Task: estimate the r2SCAN result for L12 PdFe3.
Answer: DOS near E_F (about ±0.2 eV) 0.957 states/eV per atom, mean Fermi velocity ⟨v_F⟩ 3.118 10⁵ m/s, spin polarization P close to the Fermi level -70.05 % and largest single-site spin moment (m_max) 3.041 μ_B

Task: estimate the PET-OMat-S (machine-learned potential) result for AlIn4N3P2 in R3m.
Answer: single-crystal elastic constant C44 33.54 GPa, Poisson's ratio (Voigt–Reuss–Hill average) 0.338, calculated Vickers hardness (empirical relation) 4.810 GPa, v_L (polycrystal) 4.961 km s⁻¹, transverse elastic wave velocity in the polycrystal 2.455 km s⁻¹ and Debye temperature from elastic wave velocities 310.0 K